| Crystal | Symmetry | System | Theory | Remark | Result |
|---|---|---|---|---|---|
| Cd1 Mg2 O8 Zn5 | R3m | - | SevenNet-0 (machine-learned potential) | without LO-TO splitting | highest-frequency Γ mode without LO–TO splitting 584 1/cm |
| EuAgBi | P63/mmc | +3% biaxial strain in the (0001) plane | DFT-PBEsol | - | (0001) out-of-plane strain -4.182 % |